DFT results

r²SCAN run on H-decorated O vacancy near the interface of amorphous SiO₂ on amorphous InGaZnO₄, 6.3 Å into the amorphous InGaZnO4 from interface 2 (remark: one site in one model; an unsure charge correction; a lower structure may be missing; the passivant doesn't stay bonded at the defect; not checked against measurements) finished: E_B, positive when bound, relative to interstitial H 6.0 Å deep in amorphous InGaZnO₄, E_F = E_VBM of amorphous InGaZnO₄ = -0.13 eV, energy to release H to an interstitial site 6.0 Å into amorphous InGaZnO₄, Fermi level at mid-gap of amorphous InGaZnO₄ = -0.13 eV, energy to release H to an interstitial site 6.0 Å into amorphous InGaZnO₄, Fermi level at the CBM of amorphous InGaZnO₄ = -0.13 eV